DFT results

crystal; system; method; net spin magnetization summed over all Cl sites [electrons]; net spin magnetization summed over all Ga sites [electrons]; net spin magnetization summed over all Mg sites [electrons]; net spin magnetization summed over all O sites [electrons]
β-Ga₂O₃; chlorine atom occupying an oxygen lattice site complexed with a magnesium atom occupying a gallium lattice site, +1 charge state, total spin 1/2, 3-coordinate O site (average O–Ga distance 1.91 Å) and 6-coordinate Ga site (average Ga–O distance 2.00 Å), approximate point group C1; DD-PBE0 on HSE06 geometries; 0.00; -0.01; 0.00; 1.02